We ran r2SCAN+rVV10//rev-vdW-DF2 on the surface reaction HCOOH(ads) → HCOO(ads) + H(ads) on Ir(111) precovered with 1.9 ethylcyclopentadienyl groups per nm² (1.61 nm² cell) (remark: the same calculation in rev-vdW-DF2 missed its lab check on clean surfaces' barriers) and found that its ETS − EIS, with the adsorbed reactant as initial state is 0.06 eV and its activation energy of the reverse reaction from the separately adsorbed products is 0.82 eV. When the reaction CHCCHO* → CHCCO* + H* on Rh(100) is calculated with RPBE//rev-vdW-DF2, the ETS − EIS, with the adsorbed reactant as initial state is 0.56 eV and the transition-state energy relative to the gas-phase reactant is -2.13 eV. When the reaction HCOOH* → HCO* + OH* on Ru(10-15) precovered with 2.4 Me-amd per nm² (1.69 nm² cell, Me-amd: N,N'-dimethylacetamidinate) is calculated with rev-vdW-DF2 (remark: this method missed its lab check on clean surfaces' barriers), the ETS − EIS, with the adsorbed reactant as initial state is 0.22 eV.